First-principles data

We ran WC on AsBr3Zn3 (space group Pm, monoclinic) and found that its formation enthalpy is -0.7 eV/atom.